DFT results

Formula & System & Functional & Remark & Segregation energy from a substitutional site in bulk WSi2 (negative if bound) [eV] \\
\hline
S_Si substitutional defect at the (114) symmetric [1-10]-tilt grain boundary in C11b WSi2 & substituting for Si 1.9 Å from the boundary plane, one solute atom per 0.82 nm² & DFT-r2SCAN & not checked against measurements & -1.09 \\